Calculated properties

rev-vdW-DF2 gives a neutral silicon vacancy (V<sub>Si</sub>) (site 3 of 3) in triclinic ordered Sn<sub>0.25</sub>Si<sub>0.25</sub>Ge<sub>0.5</sub> (P1, No. 1) (24-atom supercell, referenced to the pure elements) (remark: doubtful) a defect formation energy of 0.84 eV.

PET-MAD-S 1.6 (machine-learned potential) gives a neutral selenium vacancy (V<sub>Se</sub>) (site 3 of 4) in trigonal Zr<sub>3</sub>Se<sub>4</sub>Te<sub>2</sub> (P3m1, No. 156) (36-atom supercell, referenced to the pure elements) (remark: doubtful: it includes the strain energy of another functional's geometry) a defect formation energy of 3.59 eV.

PBEsol+D3(BJ) predicts that a neutral silicon vacancy (V<sub>Si</sub>) (4-fold site) in γ-Si<sub>3</sub>N<sub>4</sub> (Si-rich limit, 28-atom supercell) (remark: doubtful: it includes the strain energy of another functional's geometry) has a defect formation energy of 10.56 eV.

DFT (PBEsol) gives a neutral Nb interstitial in ScPb2NbO6 (Amm2) (30-atom cell, from the pure elements) (remark: doubtful: it includes the strain energy of another functional's geometry) a defect formation energy of 3.72 eV.

PET-OMAD-S (machine-learned potential) predicts that a neutral silicon vacancy (V<sub>Si</sub>) in rhombohedral NbAlCSi (R3m, No. 160) (28-atom supercell, referenced to the pure elements) has a defect formation energy of 1.75 eV.

r2SCAN+rVV10 predicts that a neutral oxygen vacancy (V<sub>O</sub>) in TiO<sub>2</sub>-II (O-rich limit, 24-atom supercell) (remark: doubtful: it includes the strain energy of another functional's geometry) has a defect formation energy of 6.07 eV.

PET-OMAD-S (machine-learned potential) gives a neutral molybdenum vacancy (V<sub>Mo</sub>) in trigonal ordered W<sub>0.5</sub>Mo<sub>0.5</sub>B<sub>2</sub> (P-3m1, No. 164) (48-atom supercell, referenced to the pure elements) a defect formation energy of 3.04 eV.

DFT (PBE) predicts that a neutral platinum vacancy (V<sub>Pt</sub>) (next to 2 Pt, 6 Si and 2 Ti) in monoclinic PtTiSi<sub>2</sub> (Pm, No. 6) (32-atom supercell, referenced to the pure elements) (remark: doubtful: it includes the strain energy of another functional's geometry) has a defect formation energy of 2.89 eV.

DFT (PBE) predicts that neutral hydrogen at an interstitial site (H<sub>i</sub>) in tetragonal CoLaSi (P4/nmm, No. 129) (24-atom supercell, referenced to the pure elements) (remark: doubtful: it includes the strain energy of another functional's geometry) has a defect formation energy of -0.55 eV.

DFT (PBEsol) gives neutral interstitial sulfur (S<sub>i</sub>) in trigonal Zn<sub>3</sub>Cd<sub>3</sub>S<sub>2</sub>Te<sub>4</sub> (P3m1, No. 156) (36-atom supercell, referenced to the pure elements) a defect formation energy of 0.98 eV.

r2SCAN+rVV10 gives neutral antimony on the nickel site (Sb<sub>Ni</sub>) (site 1 of 2) in rhombohedral SbNiO<sub>3</sub> (R3, No. 146) (40-atom supercell, referenced to the pure elements) (remark: doubtful: it includes the strain energy of another functional's geometry) a defect formation energy of 2.76 eV.

PBE+D3(BJ) gives a neutral Bi-on-Te antisite (6-fold site) in Bi2Te3 (R-3m) (35-atom cell, Te-rich) a defect formation energy of 1.83 eV.